Calculated properties

compound, symmetry, case, theory, electronic density of states near the Fermi level (within about 0.4 eV) [states/eV per atom]
Al2AsSb, No. 166, "Sb-site Bi (Bi_Sb), sublattice concentration 1/13", MS1, 0.341
Ge7Si3C6, Cm, "P substituting for C (site 1 of 6), 8.33% P", LDA, 0.146
purple plague (AuAl2), No. 225, "Au-site Mo (Mo_Au), Mo doping level: 6.25%", r²SCAN, 0.362
Sn3Ag12Mg, No. 123, "neutral vacant Ag site (Va_Ag) (site 1 of 5), 32-atom supercell", r²SCAN, 0.317
Ni3Pt5Si8, No. 6, -, r²SCAN, 0.252
In2BPAs2, No. 44, "neutral P self-interstitial (P_i), 30-atom supercell", r2SCAN+SOC, 0.102
Sr3NiAl3Ge2, P-62m, "Sn substituting for Al, 16.7% Sn", HSE06, 0.268
Si3GeSn2, No. 156, "Sn-site As (As_Sn) (site 1 of 4), sublattice concentration 1/12", LDA, 0.190
SnIn2Ba5, No. 69, "Sn-site As (As_Sn), sublattice concentration 1/4", r²SCAN, 0.938
Al2La3Mg, No. 123, "Al-site Ni (Ni_Al), sublattice concentration 1/8", r²SCAN, 0.724
anti-NiAs-type niobium nitride, -, -, MS-PBEl, 0.201
ZrHfGe2As2, No. 99, "neutral Hf antisite on the Zr site (Hf_Zr), 24-atom supercell", PBEsol, 0.333
PtRhSr6, No. 163, "Pt-site Al (Al_Pt), sublattice concentration 1/4", HLE17, 0.716
Au2Zn2In, I4/mmm, "neutral Zn-on-In antisite, 25-atom cell", r²SCAN, 0.315
PbPd2Sc2, No. 127, "Pb-site Zn (Zn_Pb), sublattice concentration 1/6", HSE06, 0.446
Al4CuNi2Co, No. 166, "neutral vacant Cu site (Va_Cu), 32-atom supercell", LDA, 0.379
Y8GaTe4S3, R-3m, "neutral Y vacancy (3-fold site), 32-atom cell", PBEsol, 0.376
Zr3Hf2YN6, No. 2, "neutral vacant Zr site (Va_Zr) (site 2 of 2), 36-atom supercell", PBEsol, 0.252
YSi2, P6/mmm, "Li substituting for Si, 12.5% Li", HSE06, 0.307
AuPd3La2P4, No. 115, -, rev-vdW-DF2, 0.354
Ag5Au2Pd, No. 55, -, WC, 0.289
Zr3Ta5C8, C2/m, "neutral C vacancy (site 1 of 4), 48-atom cell", r2SCAN+SOC, 0.250
AlCuFeTi, No. 216, -, r²SCAN, 0.775
Sr3Nb4O12, Im-3, "neutral Sr vacancy, 38-atom cell", PBEsol, 0.148